DFT results

- H-doped Σ13 (431)[-111] symmetric tilt GB in fcc Cu, interstitial segregant, 1.02 atoms/nm² of boundary: DFT-r2SCAN minimum H-Cu distance 1.73 Å, Bader charge of the H solute -0.27 e, solute-induced expansion normal to the boundary (relative to the clean boundary) 0.03 Å